Simulation summary

* monoclinic ZrO2 in P2_1/c, Sr-Ta pair (Sr_Zr–Ta_Zr), charge -2, spin 1/2, about C1 symmetry, nucleus: Sr with 7 O at 2.29 to 2.48 Å, part of the defect, 3.36 Å from the atom with the most spin: DD-PBE0 on HSE06 geometries (remark: the isotropic part lacks core polarization) strontium-87 Fermi-contact hyperfine coupling -0.04 MHz, ⁸⁷Sr anisotropic hyperfine coupling b (A∥ = a + 2b) -0.12 MHz